{"formula": "the reaction Al(CH3CH(CH2)CH3)Cl* → AlCl* + CH3CH(CH2)CH3* on Al-terminated NiAl(100)", "xc": "rev-vdW-DF2", "remark": "the saddle has no imaginary mode on a rigid slab; the barrier may be too low, as DFT didn't follow the whole path", "d_TS(Al-C), breaking bond [Å]": 2.68, "Bader charge on the adsorbate in the transition state (net) [e]": -0.90, "ZPE correction to E_a,fwd [eV]": -0.05}
{"formula": "splitting of chemisorbed Al(CH3) into a aluminum adatom and adsorbed CH3 on RuAl(110) with a mixed aluminum/ruthenium termination", "xc": "rev-vdW-DF2", "d_TS(Al-C), breaking bond [Å]": 2.45, "transition-state imaginary-mode wavenumber with immobile slab atoms, sign dropped [cm-1]": 186, "Bader charge on the adsorbate in the transition state (net) [e]": 0.68, "ZPE correction to E_a,fwd [eV]": -0.04}
{"formula": "reaction Al(Me-amd)(CH3)* → Al(Me-amd)* + CH3* on Al/Cu-terminated η2-CuAl(001) (axes b < c < a)", "case": "Me-amd: N,N'-dimethylacetamidinate", "xc": "rev-vdW-DF2", "d_TS(Al-C), breaking bond [Å]": 2.93, "transition-state imaginary-mode wavenumber with immobile slab atoms, sign dropped [cm-1]": 66, "Bader charge on the adsorbate in the transition state (net) [e]": 0.20, "ZPE correction to E_a,fwd [eV]": -0.03}
{"formula": "reaction Al(CH3CH(CH2)CH3)* → Al* + CH3CH(CH2)CH3* on Al-terminated D023-ZrAl3(110)", "xc": "rev-vdW-DF2", "d_TS(Al-C), breaking bond [Å]": 2.17, "transition-state imaginary-mode wavenumber with immobile slab atoms, sign dropped [cm-1]": 75, "Bader charge on the adsorbate in the transition state (net) [e]": -0.37, "ZPE correction to E_a,fwd [eV]": -0.04}
{"formula": "the reaction Al(CH3)2Cl* → Al(CH3)Cl* + CH3* on Al-terminated Al3Ta(110) precovered with 5.7 I per nm²", "case": "1.4 nm² cell", "xc": "rev-vdW-DF2", "remark": "the surface itself rearranges; the saddle is mainly another motion than the bond's breaking", "d_TS(Al-C), breaking bond [Å]": 1.95, "transition-state imaginary-mode wavenumber with immobile slab atoms, sign dropped [cm-1]": 16, "Bader charge on the adsorbate in the transition state (net) [e]": -0.15}
{"formula": "reaction Al(C2H5)(acac)* → Al(acac)* + C2H5* on Al/Cu-terminated θ-CuAl2(101)", "case": "acac: acetylacetonate", "xc": "rev-vdW-DF2", "d_TS(Al-C), breaking bond [Å]": 2.54, "transition-state imaginary-mode wavenumber with immobile slab atoms, sign dropped [cm-1]": 80, "Bader charge on the adsorbate in the transition state (net) [e]": -1.00, "ZPE correction to E_a,fwd [eV]": -0.04}